First-principles data

| Compound | Space group | Method | Remark | Highest optical phonon frequency at Γ [cm-1] |
|---|---|---|---|---|
| NiAgCu2 | P-3m1, trigonal | GGA-PBE | without LO-TO splitting | 259 |
| In4AlAs2Sb3 | R3m, rhombohedral | PET-OMat-S+D3(BJ) (machine-learned potential) | without LO-TO splitting | 314 |